Simulation summary

PBEsol+D3(BJ) predicts that a two-dimensional structure of rhombohedral Bi₂S₂Se [R-3m] (2-layer-thick film) has an electron affinity of 5.2 eV.

HSE12 gives a two-dimensional structure of CdI2-type cobalt(II) bromide (2-layer-thick film) an electron affinity of 3.5 eV.